Zr₈C₄O₃ in C2/m, No. 12, boron on the carbon site (site 3 of 3), 1 out of 8 / SG4 / density of states within about 0.4 eV of the Fermi level 0.334 states/eV per atom
LaRu2SiAs in I4mm, (100) surface, 8.4 Å film / DFT-HSE06 / work function 4.01 eV
MgRh₄NiIn₂ in P4/mmm, No. 123, neutral rhodium-on-nickel antisite defect, vs. pure elements, 32 atoms/cell / PET-OMat-S (machine-learned potential) / defect formation energy 0.39 eV
Sc3BSn in R-3m, Pb substituting for Sn, 1 in 7 / MACE-MPA-0 (machine-learned potential) / substitution energy 0.58 eV
FeNi₆ in R3̄, No. 148, (112̄0) surface plane, 9.8 Å thick film / DFT-r2SCAN / mean distance to the nearest neighbour 2.407 Å / distance between the film's outermost nuclei 9.092 Å / shortest distance between two atoms 2.353 Å
MnFeSn₄ in I422, No. 97, (1 0 0) surface plane, 6.5 Å thick film / DFT-HSE06 / calculated band gap 0.00 eV
Ba4Pd5Rh3Cd4 in Cm / PET-OMat-S (machine-learned potential) / volume 26.5 Å³ per atom
In₂Ga₂AlSb₅ in I4̄m2, No. 119, (1 0 0) surface plane, 6.7 Å thick film / HSE12s (remark: doubtful: it includes the strain energy of another functional's geometry) / surface energy 0.55 J/m²